Zr6AgIn5 (Cmmm) | r²SCAN | unscreened free-carrier plasma energy ħω_p 3.96 eV | unscreened plasma energy (minimum over polarisation directions) 2.62 eV | lowest volume plasmon energy Ep 14.04 eV | solar absorptance αs (opaque) 46 % | T_vis of a 10 nm film 31 % | bandwidth of hyperbolic dispersion 0.00 eV
VWMo2 (Fm-3m) | r²SCAN | single-crystal elastic constant C11 478 GPa | single-crystal elastic constant C12 164 GPa | single-crystal elastic constant C44 94.1 GPa
La4Zr3O12 (P-1) | r²SCAN | single-crystal elastic constant C45 7.7 GPa | single-crystal elastic constant C46 2.5 GPa | single-crystal elastic constant C56 6.8 GPa
ordered LaIn0.5Al0.5O3 (P21/c) | r²SCAN | electron density-of-states effective mass 0.66 m_0 | effective DOS Nc (T = 300 K) 1.3e+19 per cm³ | energy distance from the lowest conduction band to the next 0.36 eV | valence-band hole effective mass 2.7 m_0 | hole density-of-states effective mass 2.7 m_0 | 300 K effective density of valence-band states NV 1.1e+20 per cm³
Fr2HgH4 (Pnma) | r²SCAN | number of 5d electrons per mercury atom in filled states 9.9 | centre of gravity of the occupied Hg 5d states with respect to the top of the valence band -5.65 eV | number of 1s electrons per hydrogen atom in filled states 1.5 | centre of gravity of the occupied H 1s states with respect to the top of the valence band -1.54 eV
C11H16N2O2S (P-1) | r²SCAN+rVV10 shifted to the HSE06 gap | refractive index at 589 nm in a direction 62° from the a axis 1.62 | 589 nm refractive index for polarization 24° off the c-axis 1.79 | refractive index at 589 nm in a direction 33° from the a axis 1.86
vacancy-ordered double perovskite Rb2TiI6 | r²SCAN+rVV10 shifted to the HSE06 gap | 589 nm absorption coefficient due to k-conserving transitions 8.9 per μm | ideal solar cell efficiency η (thickness L = 0.5 μm, direct absorption) 24.4 %
SrCrCuAs2 (I-4m2) | r²SCAN | magnetization M 0.60 μB/atom
Y3Rh2AgIn3 (P-62m) | r²SCAN | interband part of Im ε(ω) at a photon energy of 3 eV 12 | interband part of Im ε(ω) at a photon energy of 5 eV 5.2
USnTe4 (Cmc21), 119Sn Mössbauer spectrum | r²SCAN+rVV10 | Sn Mössbauer shift δ (w.r.t. CaSnO3 or SnO2) 3.35 mm/s | ΔEQ(Sn) -0.54 mm/s | tin electric field gradient (Vzz) 6.06 ×10²¹ V/m² | quadrupole asymmetry parameter for tin 0.69
UCr2Si2 (I4/mmm) | r²SCAN | distance between nearest silicon atoms 2.36 Å | closest Cr–Si contact distance 2.47 Å | closest U–Si contact distance 3.09 Å
caoxite (CaC2O4·3H2O) | r²SCAN+rVV10 | ⟨q_Bader⟩(Ca) 1.67 e | ⟨q_Bader⟩(H) 0.63 e | ⟨q_Bader⟩(C) 1.75 e | ⟨q_Bader⟩(O) -1.28 e